| Compound | Space group | Case | Theory | Remark | Result | expt. |
|---|---|---|---|---|---|---|
| SnSi3 (010) surface | Fmm2 | 19.2 Å film, hydrogen-capped | GGA-PBEsol | - | valence band maximum below the vacuum level 4.3 eV | - |
| Mn2GaSi (100) surface | Pmn2_1 | 5.8 Å film | DFT-LDA | - | DOS within ~0.2 eV of E_F 0.637 states/eV per atom; near-E_F spin polarization -54.63 %; largest on-site spin moment 3.415 Bohr magnetons | - |
| Y6AlGaC2 | Fm-3m | neutral Ga on the Y site (GaY), 30-atom cell, from the pure elements | PET-OMat-S+D3(BJ) (machine-learned potential) | - | energy of formation 1.5 eV | - |
| In2GaP3 | Imm2 | (100) surface, 8.1 Å film | GGA-PBE | - | valence band maximum below the vacuum level 5.3 eV | - |
| Mg4ZnO5 (001) surface | Immm | 14.8 Å film | DFT-LDA | - | surface energy 2.5 J m⁻² | - |
| W3Ag (010) surface | Cmmm | 8.8 Å film | r²SCAN+rVV10 | doubtful: it includes the strain energy of another functional's geometry | surface energy 2.9 J m⁻² | - |
| antifluorite potassium oxide | - | - | GGA-PBEsol | - | enthalpy of formation -1.1 eV per atom | formation enthalpy -363 kJ/mol (cubic) |
| cubic perovskite cesium calcium fluoride | - | neutral missing Ca atom (VCa), 35-atom cell, from the pure elements | GGA-PBEsol | - | energy of formation 13.7 eV | - |